Relaxed structures from a DFT study of Si on C's site at the C core of the 90° Shockley partial in SiC (F-43m)

They can include metastable forms and reference structures, such as a clean host or a free molecule. Learned potentials proposed many of the starting structures, and made any amorphous part.

The defect in the dipole's cell (C287Si289, charge -2, net moment 0.1 μB), relaxed in r2SCAN:
576
Lattice="15.0888 -15.1411 0.0158 16.9147 15.1411 -0.0209 0 0 12.3218" pbc="T T T"
C 8.439 -7.883 0.014
C 13.82 -7.883 0.007
C 19.13 -7.874 0.006
Si 15.604 -7.252 0.008
Si 20.898 -7.259 0.005
C 15.636 -5.366 0.01
C 20.91 -5.398 0.013
Si 22.678 -4.809 0.024
Si 6.602 -4.694 0.009
Si 12.086 -4.716 0.003
Si 17.422 -4.731 0.01
C 22.708 -2.952 0.034
C 6.527 -2.802 0.005
C 12.187 -2.827 0.004
C 17.517 -2.847 0.014
Si 2.882 -2.194 0.008
Si 14.024 -2.2 0.008
Si 19.312 -2.213 0.008
C 2.629 -0.306 0.03
C 14.279 -0.318 0.01
C 19.527 -0.33 0.014
Si 0.826 0.322 -0.001
Si 16.077 0.32 0.002
Si 6.055 0.363 0.016
C 16.273 2.209 0.007
C 21.656 2.166 0.007
C 27.274 2.164 -0.007
C 11.071 2.342 -0.003
Si 23.519 2.74 0.042
Si 18.077 2.839 0.006
Si 12.826 2.893 0.005
C 18.153 4.734 0.006
C 23.543 4.68 0.018
C 12.869 4.759 0.007
Si 25.345 5.327 -0.002
Si 14.633 5.373 0.005
Si 19.949 5.355 0.008
C 9.341 7.239 -0.002
C 14.64 7.252 0.003
C 19.967 7.256 0.002
Si 11.109 7.845 0.017
Si 16.404 7.886 -0.002
Si 21.756 7.89 0.002
C 11.088 9.705 0.036
C 16.369 9.774 -0.009
C 21.732 9.793 -0.007
Si 12.832 10.352 -0.004
Si 18.132 10.409 -0.011
Si 24.486 -2.486 0.076
Si 10.911 0.495 0.143
Si 25.131 -0.424 0.632
Si 8.815 0.503 1.167
C 26.841 -0.479 1.401
C 13.061 -12.934 1.541
Si 14.82 -12.293 1.547
C 14.74 -10.405 1.547
C 20.032 -10.366 1.532
Si 11.129 -9.803 1.548
Si 16.506 -9.768 1.548
C 11.127 -7.887 1.545
C 16.488 -7.885 1.548
C 21.776 -7.883 1.542
Si 12.926 -7.253 1.549
Si 18.257 -7.248 1.547
C 7.548 -5.297 1.546
Si 9.365 -4.662 1.509
C 9.406 -2.734 1.45
Si 11.333 -2.154 1.529
Si 18.69 0.313 1.539
Si 30.211 0.311 1.511
C 3.264 2.23 1.532
C 13.645 2.215 1.547
C 8.448 2.318 1.468
Si 15.424 2.845 1.548
Si 4.985 2.907 1.517
Si 10.202 2.944 1.528
C 15.497 4.735 1.546
C 26.242 4.666 1.536
C 10.221 4.792 1.541
Si 6.698 5.404 1.51
Si 11.994 5.374 1.546
Si 17.277 5.366 1.545
C 17.293 7.26 1.54
C 22.665 7.257 1.544
Si 13.753 7.868 1.544
Si 19.073 7.892 1.539
C 13.722 9.744 1.54
C 19.045 9.789 1.532
Si 15.47 10.393 1.531
Si 20.824 10.433 1.531
C 15.385 12.279 1.517
Si 17.122 12.93 1.519
C 16.918 14.822 1.517
Si 23.549 -7.294 1.553
Si 7.542 -7.231 1.555
C 12.959 -5.354 1.55
C 18.282 -5.371 1.551
C 23.543 -5.449 1.562
Si 20.056 -4.752 1.552
Si 25.3 -4.846 1.622
Si 14.763 -4.73 1.55
C 20.127 -2.873 1.555
C 3.831 -2.81 1.552
C 14.863 -2.841 1.556
Si 21.901 -2.275 1.563
Si 26.998 -2.336 1.552
Si 16.675 -2.204 1.553
Si 5.615 -2.143 1.567
C 22.054 -0.382 1.567
C 5.344 -0.255 1.613
C 11.751 -0.302 1.594
C 16.884 -0.318 1.554
Si 3.49 0.345 1.562
Si 13.494 0.324 1.567
C 18.941 2.204 1.551
Si 26.27 2.723 1.55
Si 20.778 2.812 1.552
C 20.84 4.718 1.552
Si 22.649 5.331 1.56
C 11.994 7.235 1.553
C 25.28 -3.008 1.702
C 24.355 2.152 1.661
Si 23.723 0.295 2.087
C 9.09 -0.278 2.894
Si 8.6 -2.106 3.022
C 29.356 -0.333 3.033
Si 27.514 0.271 2.978
Si 7.58 2.948 3.017
C 7.581 4.802 3.045
C 15.722 -12.925 3.087
Si 17.469 -12.283 3.092
C 12.055 -10.417 3.086
C 17.397 -10.4 3.087
Si 13.836 -9.778 3.086
Si 19.151 -9.756 3.083
C 8.44 -7.88 3.093
C 13.821 -7.886 3.087
C 19.131 -7.886 3.086
Si 15.604 -7.254 3.087
Si 20.895 -7.269 3.084
Si 10.234 -7.229 3.083
C 15.637 -5.367 3.089
C 20.9 -5.414 3.091
C 10.253 -5.303 3.071
Si 22.668 -4.84 3.094
Si 12.075 -4.705 3.089
Si 17.421 -4.733 3.09
Si 6.653 -4.636 3.091
C 22.663 -3.012 3.097
C 17.515 -2.851 3.093
C 27.874 -2.919 3.096
C 12.155 -2.808 3.101
C 6.647 -2.668 3.091
Si 2.876 -2.196 3.086
Si 14.013 -2.193 3.1
Si 19.3 -2.226 3.094
C 2.64 -0.305 3.087
C 14.274 -0.313 3.126
C 19.476 -0.337 3.097
Si 0.842 0.324 3.071
Si 10.864 0.345 3.095
Si 16.073 0.321 3.108
Si 21.25 0.262 3.087
C 11.014 2.236 3.064
C 16.274 2.211 3.091
C 21.641 2.16 3.118
C 27.265 2.167 3.06
C 5.824 2.354 3.069
Si 12.792 2.848 3.081
Si 18.075 2.844 3.09
Si 29.044 2.826 3.056
C 12.85 4.729 3.085
C 18.156 4.74 3.086
C 23.536 4.708 3.13
Si 25.348 5.333 3.082
Si 9.346 5.397 3.076
Si 14.623 5.358 3.084
Si 19.952 5.363 3.088
C 9.342 7.249 3.085
C 14.635 7.24 3.082
C 19.976 7.27 3.08
Si 11.115 7.837 3.099
Si 16.401 7.88 3.079
Si 21.77 7.909 3.081
C 11.104 9.684 3.121
C 16.368 9.768 3.072
C 21.763 9.833 3.072
Si 12.84 10.348 3.088
Si 18.131 10.406 3.07
C 18.038 12.296 3.061
Si 14.488 12.914 3.055
Si 24.34 -2.327 3.245
Si 6.02 0.503 3.215
Si 23.521 2.793 3.186
C 23.747 -0.501 3.837
Si 8.11 0.511 4.251
C 22.235 -0.499 4.478
C 26.76 -0.381 4.507
C 13.052 -12.936 4.62
Si 14.817 -12.296 4.626
C 14.738 -10.407 4.628
C 20.031 -10.36 4.632
Si 11.15 -9.778 4.626
Si 16.505 -9.77 4.628
C 11.138 -7.872 4.622
C 16.487 -7.886 4.628
C 21.779 -7.878 4.625
Si 18.256 -7.25 4.627
Si 23.55 -7.28 4.639
Si 7.541 -7.228 4.634
Si 12.932 -7.247 4.625
C 12.966 -5.353 4.625
C 18.281 -5.375 4.63
C 23.547 -5.427 4.644
C 7.548 -5.298 4.631
Si 20.054 -4.764 4.631
Si 9.363 -4.664 4.623
Si 14.768 -4.729 4.63
C 20.118 -2.895 4.636
C 3.814 -2.828 4.621
C 14.873 -2.844 4.633
C 9.399 -2.736 4.621
Si 21.886 -2.331 4.63
Si 26.971 -2.276 4.608
Si 16.683 -2.204 4.635
Si 5.581 -2.143 4.628
C 16.907 -0.319 4.643
Si 3.43 0.338 4.646
Si 18.701 0.318 4.64
Si 30.197 0.311 4.577
C 3.259 2.231 4.622
C 13.632 2.218 4.628
C 18.935 2.209 4.634
C 8.439 2.321 4.552
Si 15.419 2.845 4.628
Si 20.762 2.825 4.639
Si 26.347 2.813 4.625
Si 4.982 2.913 4.621
Si 10.196 2.899 4.602
C 15.493 4.734 4.626
C 20.834 4.729 4.633
C 26.282 4.718 4.615
C 10.218 4.764 4.612
Si 6.701 5.404 4.596
Si 11.99 5.361 4.627
Si 17.275 5.365 4.625
Si 22.638 5.357 4.647
C 11.995 7.222 4.633
C 17.292 7.257 4.62
C 22.66 7.272 4.628
Si 13.755 7.858 4.624
Si 19.071 7.888 4.62
C 13.73 9.731 4.62
C 19.042 9.783 4.611
Si 15.473 10.391 4.611
Si 20.818 10.425 4.611
C 15.39 12.28 4.598
Si 17.126 12.931 4.6
C 16.923 14.825 4.59
Si 25.307 -4.828 4.664
C 25.285 -2.974 4.7
Si 11.29 -2.155 4.657
C 5.171 -0.28 4.682
C 11.564 -0.271 4.701
Si 13.424 0.336 4.658
C 24.565 2.159 4.721
Si 25.01 0.267 4.927
C 7.828 -0.282 5.961
C 27.863 -2.924 6.145
Si 8.323 -2.137 6.095
C 19.601 -0.333 6.132
C 29.381 -0.341 6.115
Si 21.469 0.263 6.098
Si 27.581 0.256 6.058
C 21.678 2.166 6.148
C 5.876 2.259 6.145
Si 29.049 2.829 6.148
Si 7.59 2.936 6.105
C 7.58 4.792 6.131
C 18.043 12.298 6.144
Si 14.484 12.904 6.132
C 15.718 -12.924 6.169
Si 17.464 -12.28 6.172
C 12.056 -10.414 6.167
C 17.398 -10.394 6.169
Si 13.836 -9.776 6.169
Si 19.15 -9.737 6.165
C 8.44 -7.878 6.174
C 13.821 -7.882 6.168
C 19.137 -7.866 6.167
Si 15.606 -7.25 6.169
Si 10.238 -7.239 6.163
Si 20.907 -7.247 6.166
C 15.64 -5.364 6.171
C 20.928 -5.377 6.173
C 10.268 -5.328 6.151
Si 22.703 -4.779 6.186
Si 6.602 -4.692 6.17
Si 12.087 -4.714 6.165
Si 17.427 -4.729 6.172
C 22.758 -2.898 6.188
C 6.528 -2.8 6.167
C 12.188 -2.826 6.166
C 17.528 -2.844 6.174
Si 2.884 -2.194 6.171
Si 14.024 -2.199 6.172
Si 19.326 -2.216 6.173
C 2.633 -0.306 6.194
C 14.278 -0.316 6.175
Si 0.832 0.323 6.166
Si 16.075 0.323 6.172
Si 6.057 0.364 6.178
C 16.271 2.212 6.17
C 27.275 2.156 6.151
C 11.07 2.342 6.158
Si 18.073 2.844 6.171
Si 23.536 2.77 6.203
Si 12.825 2.892 6.167
C 18.151 4.738 6.168
C 23.543 4.697 6.177
C 12.87 4.756 6.168
Si 25.348 5.335 6.158
Si 9.347 5.387 6.151
Si 14.633 5.372 6.167
Si 19.947 5.358 6.171
C 9.342 7.242 6.16
C 14.642 7.25 6.165
C 19.966 7.259 6.163
Si 11.112 7.841 6.169
Si 16.405 7.885 6.161
Si 21.753 7.897 6.165
C 11.094 9.697 6.182
C 16.372 9.772 6.154
C 21.732 9.798 6.154
Si 12.837 10.348 6.152
Si 18.135 10.409 6.152
Si 24.537 -2.327 6.29
Si 10.91 0.495 6.305
C 25.096 -0.505 6.669
Si 8.815 0.504 7.33
C 26.613 -0.505 7.442
C 9.407 -2.733 7.612
C 8.448 2.318 7.63
C 13.06 -12.936 7.7
Si 14.818 -12.294 7.708
C 14.74 -10.404 7.708
C 20.033 -10.363 7.693
Si 11.129 -9.803 7.708
Si 16.507 -9.766 7.709
C 11.128 -7.886 7.706
C 16.491 -7.882 7.709
C 21.776 -7.878 7.703
Si 12.927 -7.252 7.71
Si 23.546 -7.288 7.715
Si 7.542 -7.227 7.716
Si 18.262 -7.242 7.709
C 12.962 -5.353 7.711
C 18.292 -5.364 7.711
C 23.543 -5.441 7.724
C 7.549 -5.294 7.706
Si 9.366 -4.66 7.67
Si 14.767 -4.727 7.711
Si 20.069 -4.739 7.715
C 20.154 -2.86 7.713
C 3.832 -2.81 7.715
C 14.87 -2.838 7.716
Si 26.976 -2.34 7.688
Si 11.334 -2.153 7.691
Si 16.688 -2.201 7.714
Si 21.937 -2.249 7.727
Si 5.616 -2.142 7.729
C 22.176 -0.364 7.678
C 16.919 -0.316 7.703
Si 3.494 0.346 7.724
Si 13.494 0.326 7.73
Si 18.749 0.312 7.691
Si 30.187 0.309 7.663
C 3.266 2.232 7.694
C 13.645 2.217 7.709
C 18.954 2.204 7.703
Si 26.266 2.726 7.694
Si 15.424 2.847 7.712
Si 20.79 2.804 7.711
Si 4.986 2.909 7.678
Si 10.201 2.944 7.689
C 15.496 4.736 7.708
C 20.843 4.716 7.706
C 26.245 4.669 7.691
C 10.221 4.792 7.701
Si 22.647 5.342 7.718
Si 6.699 5.407 7.672
Si 11.994 5.372 7.705
Si 17.276 5.367 7.708
C 11.996 7.231 7.708
C 17.293 7.26 7.703
C 22.664 7.264 7.703
Si 13.753 7.867 7.704
Si 19.073 7.892 7.702
C 13.722 9.744 7.699
C 19.046 9.789 7.695
Si 15.469 10.392 7.691
Si 20.824 10.434 7.694
C 15.382 12.277 7.676
Si 17.118 12.93 7.679
C 16.904 14.822 7.673
Si 25.305 -4.861 7.754
C 25.293 -3.038 7.804
C 5.347 -0.254 7.774
C 11.75 -0.301 7.757
C 24.381 2.127 7.768
Si 23.972 0.242 7.9
C 9.09 -0.278 9.056
Si 27.414 0.249 9.114
C 15.721 -12.925 9.246
C 12.05 -10.423 9.245
C 17.398 -10.398 9.248
Si 13.832 -9.781 9.247
Si 19.152 -9.753 9.244
C 13.821 -7.887 9.247
C 19.133 -7.881 9.247
Si 15.605 -7.253 9.248
Si 20.898 -7.26 9.246
Si 10.235 -7.229 9.243
C 15.641 -5.366 9.249
C 10.254 -5.303 9.232
Si 12.077 -4.704 9.25
C 27.858 -2.909 9.245
Si 2.874 -2.196 9.246
Si 8.6 -2.106 9.184
C 2.637 -0.305 9.244
C 19.545 -0.327 9.234
C 29.305 -0.339 9.16
Si 0.838 0.324 9.225
C 11.014 2.236 9.225
C 16.281 2.211 9.249
C 27.245 2.158 9.207
C 5.824 2.354 9.23
Si 18.085 2.839 9.247
Si 29.032 2.815 9.212
Si 7.58 2.948 9.178
Si 12.791 2.85 9.243
C 12.849 4.731 9.247
C 18.159 4.736 9.245
C 7.581 4.802 9.205
Si 25.348 5.333 9.238
Si 9.345 5.397 9.236
Si 14.622 5.36 9.247
Si 19.956 5.358 9.247
C 9.34 7.247 9.243
C 14.633 7.242 9.244
C 19.978 7.267 9.241
Si 16.4 7.881 9.241
Si 21.771 7.908 9.242
C 16.366 9.769 9.233
C 21.764 9.832 9.234
Si 12.831 10.353 9.242
Si 18.129 10.406 9.231
C 18.035 12.296 9.221
Si 14.473 12.914 9.206
Si 17.469 -12.282 9.252
C 8.441 -7.879 9.252
C 20.908 -5.402 9.254
Si 22.674 -4.81 9.261
Si 17.428 -4.728 9.251
Si 6.654 -4.637 9.253
C 22.7 -2.97 9.265
C 12.158 -2.807 9.261
C 17.53 -2.845 9.251
C 6.647 -2.669 9.253
Si 24.432 -2.358 9.338
Si 14.018 -2.192 9.258
Si 19.327 -2.212 9.257
C 14.285 -0.311 9.281
Si 10.863 0.346 9.257
Si 16.092 0.32 9.259
Si 21.389 0.264 9.268
C 21.662 2.171 9.268
Si 23.522 2.784 9.3
C 23.54 4.704 9.266
Si 11.115 7.831 9.252
C 11.103 9.672 9.263
Si 6.021 0.504 9.377
C 24.349 -0.547 9.468
Si 8.109 0.511 10.413
C 26.815 -0.381 10.727
Si 30.181 0.308 10.717
C 8.439 2.321 10.713
C 16.915 14.825 10.736
C 13.044 -12.938 10.775
Si 14.811 -12.299 10.784
C 14.735 -10.409 10.788
C 20.03 -10.362 10.793
Si 11.148 -9.778 10.786
Si 16.503 -9.771 10.788
C 11.138 -7.872 10.782
C 16.485 -7.887 10.789
C 21.776 -7.882 10.785
Si 23.545 -7.285 10.797
Si 7.542 -7.232 10.795
Si 12.932 -7.247 10.786
Si 18.255 -7.249 10.788
C 12.966 -5.353 10.785
C 18.28 -5.375 10.792
C 23.542 -5.436 10.805
C 7.549 -5.3 10.792
Si 25.311 -4.862 10.813
Si 20.053 -4.754 10.793
Si 9.363 -4.665 10.783
Si 14.77 -4.728 10.789
C 25.299 -3.039 10.825
C 20.128 -2.892 10.799
C 3.813 -2.83 10.781
C 14.876 -2.844 10.791
C 9.399 -2.736 10.781
Si 21.907 -2.269 10.802
Si 26.964 -2.274 10.781
Si 11.291 -2.155 10.816
Si 16.688 -2.203 10.79
Si 5.58 -2.144 10.788
C 22.06 -0.462 10.787
C 5.169 -0.281 10.842
C 16.919 -0.32 10.792
Si 3.427 0.337 10.805
Si 13.429 0.336 10.814
Si 18.726 0.31 10.785
C 3.257 2.23 10.782
C 13.634 2.219 10.787
C 18.944 2.205 10.79
C 24.537 2.201 10.816
Si 15.423 2.843 10.786
Si 20.772 2.816 10.795
Si 26.337 2.815 10.775
Si 4.98 2.912 10.781
Si 10.196 2.899 10.763
C 15.495 4.733 10.786
C 20.837 4.724 10.792
C 26.281 4.719 10.775
C 10.217 4.765 10.772
Si 22.644 5.342 10.8
Si 6.699 5.402 10.756
Si 11.988 5.365 10.789
Si 17.277 5.363 10.785
C 11.991 7.228 10.796
C 17.292 7.256 10.781
C 22.663 7.263 10.786
Si 13.751 7.864 10.785
Si 19.072 7.886 10.78
C 13.722 9.738 10.78
C 19.041 9.782 10.772
Si 15.467 10.395 10.771
Si 20.818 10.423 10.772
C 15.381 12.284 10.754
Si 17.119 12.931 10.756
C 11.567 -0.271 10.86
Si 24.967 0.344 10.865
C 7.827 -0.283 12.122
Si 27.645 0.276 12.236
C 15.713 -12.927 12.327
Si 17.46 -12.283 12.332
C 12.057 -10.411 12.328
C 17.394 -10.398 12.329
Si 13.836 -9.775 12.33
Si 19.146 -9.742 12.326
Si 10.237 -7.242 12.323
C 10.267 -5.33 12.312
C 27.858 -2.921 12.317
Si 8.322 -2.138 12.255
C 29.427 -0.336 12.277
Si 21.38 0.267 12.295
C 5.875 2.258 12.306
Si 29.047 2.835 12.309
Si 7.59 2.935 12.265
C 7.58 4.79 12.291
Si 9.347 5.386 12.311
C 18.04 12.299 12.302
Si 14.485 12.909 12.295
